Calculated properties

[RPBE] 2H-tungsten diselenide [P6_3/mmc, no. 194], hydrogen-chlorine pair (H_{i}–Cl_{Se}), 2H polytype, at the measured lattice, charge 0, Cs symmetry, local vibrational mode: the 3rd highest of 3, a bend or wag of H across its bonds to W and Cl: harmonic vibrational frequency = 595 cm^-1
[r2SCAN+rVV10] α-cristobalite SiO2(101) with a single-silanol density of 4.9 nm⁻², band of the Hf-N stretch of NH2 bonded to Hf (mixed with the rock of NH2 bonded to Hf; one mode per cell) at the reacting site after the step O-HfI3* + NH3 → O-HfI2(NH2)* + HI (earlier: HfI4 binds at O-H and loses I as HI), 1.6 nm² cell (remark: such values missed their lab check in r2SCAN+rVV10; the product may have lower forms): harmonic frequency = 597 cm^-1, ω_harm (D in place of H) = 536 cm^-1
[r2SCAN+rVV10] bare Ir(111), gain peak (mostly the symmetric C-H stretch of CH3 bonded to Pt) in the infrared difference spectrum (after less before, reacting groups only, field normal to the surface, 20 cm-1 line width) of the step Pt(MeCp)Me3 → C9H15Pt* + H* (Pt(MeCp)Me3 dissociates at a C-H bond of the ring's methyl), 1.0 nm² cell (remark: such values missed their lab check in r2SCAN+rVV10; the product may have lower forms): harmonic frequency = 3017 cm^-1
[DFT (PBEsol)] bare Rh(111), band of the antisymmetric C-H stretch of CH3 bonded to Al (2 modes per cell) at the reacting site after the step AlMe3 → AlMe2* + Me*, 1.0 nm² cell (remark: such values missed their lab check in r2SCAN+rVV10; the product may have lower forms): intensity-weighted harmonic frequency ΣI_iω_i/ΣI_i = 3043 cm^-1
[DFT (PBEsol)] (0001)-oriented α-Al2O3 with a hydroxylated surface (15.3 bridging OH sites/nm²), band of the bend of OH bonded to two Al (mixed with the bend of OH bonded to two Al and Hf; the 3rd highest in wavenumber of 3 such; one mode per cell) at the reacting site before the step O-H* + (O)2HfCl2* → (O)3HfCl* + HCl (earlier: HfCl4 binds at O-H and loses Cl as HCl, then the grafted group loses Cl as HCl to another O-H), 1.4 nm² cell (remark: such values missed their lab check in r2SCAN+rVV10): harmonic frequency = 811 cm^-1
[r2SCAN+rVV10] (0001) surface of β-Si3N4 bearing 6.0 NH2 and 6.0 NH per square nanometer, band of the wag of NH2 bonded to Hf and Si (the 2nd highest in wavenumber of 3 such; one mode per cell) at the reacting site before the step N-HfCl3* + N2H4 → N-HfCl2(NHNH2)* + HCl (earlier: HfCl4 binds at N-H and loses Cl as HCl), 1.5 nm² cell (remark: such values missed their lab check in r2SCAN+rVV10): harmonic frequency = 909 cm^-1
[r2SCAN+rVV10] adsorbate-free Si(001)-(2x1), band of the Si-Ge stretch of GeH3 bonded to Si (mixed with the motion of the slab's own bonds; one mode per cell) at the reacting site after the step GeH4(g) → GeH3* + H* (at the two atoms of one dimer (bare Si and bare Sn)), 2.4 nm² cell (remark: the product may have lower forms; less sure, as it couples to atoms that were held): harmonic frequency = 407 cm^-1, ω_harm (D in place of H) = 418 cm^-1
[HSE06 at r2SCAN's lattice] magnesium oxide, hydrogen-aluminum pair (H_{i}–Al_{Mg}), charge 0, Cs symmetry, local vibrational mode: the 2nd highest of 4: harmonic vibrational frequency (78-site supercell, single k-point) = 1713 cm^-1
[RPBE at r2SCAN's lattice] gallium nitride, nitrogen-boron pair (N_{i}–B_{Ga}), charge +3, Cs symmetry, local vibrational mode: the 2nd highest of 13: harmonic vibrational frequency = 1177 cm^-1
[PBEsol at r2SCAN's lattice] gallium arsenide, vacancy-carbon pair (Va_{As}–C_{As}), charge 0, C1 symmetry, local vibrational mode: the 2nd highest of 3: harmonic vibrational frequency (64-site supercell, single k-point) = 560 cm^-1
[r2SCAN meta-GGA] germanium, silicon-phosphorus pair (Si_{Ge}–P_{Ge}), at the measured lattice, charge +1, C3v symmetry, local vibrational mode: the 2nd highest of 3, 2-fold degenerate: harmonic vibrational frequency = 384 cm^-1, harmonic vibrational frequency (64-site supercell, single k-point) = 388 cm^-1, harmonic LVM frequency ω with ³⁰Si instead of ²⁸Si as the defect Si atom = 375 cm^-1
[r2SCAN meta-GGA] zinc-blende Si0.5Ge0.5 [F-43m, no. 216], vacancy-carbon pair (Va_{Si}–C_{Si}), an ordered alloy, charge +1, Cs symmetry, local vibrational mode: the 3rd highest of 3 (remark: the cell may be too small; may depend on the cell's size and k-points): harmonic vibrational frequency = 485 cm^-1, harmonic wavenumber ν̃ with the defect's carbon-12 atom replaced by carbon-13 = 468 cm^-1